DFT results

TaNiGa in F-43m, cubic, (110) facet, spin polarisation off by DFT-r2SCAN → work function φ 4.40 eV
YI₂ in I4/mmm, tetragonal, (001) facet by r2SCAN+rVV10 → work function φ 3.70 eV
TiNbRu₂ in Cmmm, orthorhombic, (041) facet by DFT-r2SCAN → work function φ 4.48 eV
Nd3GeS2 in Immm, (001) surface by DFT-r2SCAN → work function φ 2.31 eV
L21 Fe₂TaGa, (331) facet by DFT-r2SCAN → work function φ 4.23 eV
Nb₅SiSb₂ in Pnma, orthorhombic, (111) facet by r2SCAN+rVV10 → work function φ 4.15 eV
BaCaAu4 in P6/mmm, (10-12) surface by DFT-r2SCAN → work function φ 3.17 eV
TiNb₂Cu in P4/nmm, tetragonal, (110) facet by DFT-r2SCAN → work function φ 4.52 eV
BaAg₂Sn₂ in I4/mmm, tetragonal, (112) facet by DFT-r2SCAN → work function φ 3.89 eV
CuAsSe in Pnma, orthorhombic, (201) facet by DFT-r2SCAN → work function φ 4.66 eV
CsZn2As2 in I4/mmm, (114) surface by DFT-r2SCAN → work function φ 3.73 eV
In₂Te in P-3m1, trigonal, (0001) facet by r2SCAN+rVV10 → work function φ 3.81 eV